Simulation summary

According to r2SCAN meta-GGA, HgCd3STe3 (P3m1, #156) (in the unit cell of HgZn3STe3) (remark: without LO-TO splitting) has a highest-frequency Γ mode without LO–TO splitting of 316 1/cm.
At the r2SCAN+rVV10 level, Rb2PbCd2Se4 (C2/m, #12) shows a ΔEf of -0.98 eV atom⁻¹.